CaPa2F11 in Ibam by r²SCAN => volume 17.3 Å³/atom